r²SCAN+rVV10 run on LaAlO3 (amorphous), one H2O molecule, static geometry at the minimum-energy site of one simulation cell, centre 2.4 Å from the closest atom of the guest-free glass, closest contact H···O = 1.48 Å (remark: a learned potential made the glass; for the intact gas, which may also react with the glass) finished: 7th highest harmonic vibrational wavenumber of the guest in the rigid glass = 420 cm-1, 8th highest harmonic vibrational wavenumber of the guest in the rigid glass = 320 cm-1, 9th highest harmonic vibrational wavenumber of the guest in the rigid glass = 290 cm-1
r²SCAN+rVV10 run on amorphous MgAl2O4, one triplet O2 molecule, at one cell's lowest site, centred 2.47 Å from the nearest atom of the undisturbed glass, closest contact O to Al 2.32 Å, at rest (remark: a learned potential made the glass; the search can miss sites where the gas takes an electron or reacts; the gas is partly an ion, which semilocal DFT favours) finished: rigid-host harmonic ω_max of the guest = 1400 cm-1, 2nd highest guest harmonic frequency in the frozen-host approximation = 280 cm-1, 3rd largest harmonic wavenumber of the guest species with the host immobilized = 240 cm-1, 4th highest harmonic vibrational wavenumber of the guest in the rigid glass = 230 cm-1, 5th highest harmonic vibrational wavenumber of the guest in the rigid glass = 220 cm-1, 6th highest harmonic vibrational wavenumber of the guest in the rigid glass = 160 cm-1